crystal & system & method & remark & pair potential V(r) at r = 0.3 Å [eV] & pair potential V(r) at r = 0.35 Å [eV] & pair potential V(r) at r = 0.4 Å [eV] & pair potential V(r) at r = 0.45 Å [eV] & pair potential V(r) at r = 0.5 Å [eV] & pair potential V(r) at r = 0.6 Å [eV] \\
\hline
isolated neutral Br–Pd atom pair & state: lowest found, energy reference: free atoms & scalar-relativistic r2SCAN & not checked against measurements & 9815.8 & 6596.5 & 4664.5 & 3315.3 & 2361.7 & 1296.6 \\
isolated neutral Sr–Nb atom pair & state: lowest found, energy reference: free atoms & scalar-relativistic ωB97M-V & not checked against measurements & 9646.1 & 6453.1 & 4548.9 & 3292.6 & 2349.9 & 1286.4 \\